HSE06 hybrid DFT predicts that Zn10TiZr7Hf2 (I4mm) (remark: doubtful: it includes the strain energy of another functional's geometry) has a mixing energy relative to HfZr4Zn5 and HfTi4Zn5 in the P4/mmm structure of 5.135 meV atom⁻¹.